DFT results

Compound  Case  Method  Remark  Oxygen-17 quadrupolar coupling C_Q [MHz]  η (EFG)
a-InGaZnO4 at a low density of 5.24 g/cm³  O atom (bonded to 2 In and 1 Ga; 3.17 Å from the defect) at an O vacancy holding one H (charge -1; as H on metal; the missing O was bonded to 1 In, 1 Ga and 1 Zn; nearest metals Zn at 1.6 Å, Ga at 2.1 Å, In at 2.7 Å, In at 3.6 Å and In at 3.7 Å)  DFT-r2SCAN  such values missed their lab check; a learned potential made the glass; metals trap two of the electrons, and in HSE06 such forms are almost never as stable as charge +1; includes a lasting rearrangement of the glass  4.72  0.81